compound	case	functional	remark	result
Ga vacancy near the Al2O3/As-terminated In0.5Ga0.5As(001) interface	distance 8.4 Å into In0.5Ga0.5As from interface 2, As-terminated (001) lower face of In0.5Ga0.5As meeting Al2O3, site coordinated by 4 As	HSE06	one site in one model; the defect moves or rebonds away from this site; this method missed its lab check	effective U for charge state -1 -0.53 eV
bare Si(100), with buckled dimers (p(2×2))	band of the Si-Si stretch of Si bonded to three C and Si (mixed with the motion of the slab's own bonds; one mode per cell) at the reacting site after the step SiMe3(NMe2) → SiMe3* + NMe2*, 1.2 nm² cell	rev-vdW-DF2	the product may have lower forms	harmonic vibrational wavenumber ν̃ 442 cm^-1